amorphous indium gallium zinc oxide with an atomic ratio of In:Ga:Zn = 2:1:2, In atom (bonded to 6 O; to 5 O without the defect; 2.63 Å from the defect) at interstitial H (charge +1; as a hydroxyl; nearest metals In at 2.6 Å, Zn at 2.7 Å, In at 2.7 Å, Ga at 2.7 Å and In at 3.0 Å) | r2SCAN meta-GGA (remark: such values missed their lab check, which had only other elements; a learned potential made the glass) | ¹¹⁵In quadrupole coupling C_Q (eQV_zz/h) 286 MHz | EFG asymmetry parameter η 0.67